Computed values

sX-LDA run on orthorhombic PdTeSe (Pmn21, no. 31) (remark: doubtful: it includes the strain energy of another functional's geometry) finished: structural energy difference relative to the P3m1 form = 6.67 meV atom⁻¹
PBEsol run on CuPt-ordered In0.5Ga0.5As finished: structural energy difference relative to the P3m1 form = -9.86 meV atom⁻¹